Task: estimate the MACE-MPA-0 (machine-learned potential) result for rhombohedral ScZnInO$_4$ [R3m].
Answer: G$_H$ 48.06 GPa, VRH Young's modulus 128.9 GPa, elastic tensor component C$_{11}$ 226.1 GPa, elastic tensor component C$_{12}$ 145.1 GPa, elastic tensor component C$_{13}$ 82.37 GPa and elastic tensor component C$_{33}$ 174.8 GPa

Q: What does PBE give for rhombohedral PtGeSeTe [R3m]?
A: The DOS within ~0.2 eV of E$_F$ is 0.533 states/eV per atom and the mean Fermi speed is 8.706 10⁵ m/s.

Task: estimate the PET-OMat-S (machine-learned potential) result for W3Ta4 [R3m].
Answer: wavenumber of the lowest-lying optical phonon at the Brillouin zone centre (negative if imaginary) 13.38 cm⁻¹

Q: What does SevenNet-0 (machine-learned potential) give for HfZr2Nb2O10 [R-3m] (+1% biaxial strain in the (0001) plane)?
A: The E(ε) − E(0) is 1.622 meV/atom and the average in-plane normal stress (+ tensile, − compressive) is 2.359 GPa.

Task: estimate the optB88-vdW result for WMoN2 [P-3m1] (-0.5% uniaxial strain along [0001]).
Answer: theoretical energy band gap 0.00 eV

In experiments on unstrained PbF2 (CaF2 type, Fm-3m), the band gap is 5.0 eV (approximate).
Q: What does HSE06@PBE give for α-PbF2 [Pnma] (+1% biaxial strain in the (010) plane, other dimensions held)?
A: The theoretical energy band gap is 5.57 eV.

Task: estimate the PBE result for orthorhombic W$_2$GeSi$_3$ [Amm2].
Answer: first-shell W bond distance (max.) 2.725 Å

Task: estimate the PBE result for orthorhombic Fe$_5$Co$_2$ [Fmmm] ((001) biaxial strain, ε = +1.2%).
Answer: total magnetic moment per atom 2.29 Bohr magnetons per atom

Q: What does PBEsol give for orthorhombic Ti$_2$SeS [Imm2] ((100) biaxial strain, ε = +1.5%) (remark: doubtful)?
A: The DOS within ~0.2 eV of E$_F$ is 0.206 states/eV per atom.

Task: estimate the PET-OMAD-S (machine-learned potential) result for rhombohedral GaBN$_2$ [R3m].
Answer: K$_0$ 242 GPa

Task: estimate the rev-vdW-DF2 result for monoclinic SnMoSe$_4$ [P2/m].
Answer: mean atomic volume 23.5 Å³ per atom

Q: What does r2SCAN give for monoclinic Pb$_3$CdSe$_4$ [C2/m] ((100) biaxial strain, ε = +3%)?
A: The first-shell Se bond distance (max.) is 3.287 Å and the strain perpendicular to the (100) plane is -3.193 %.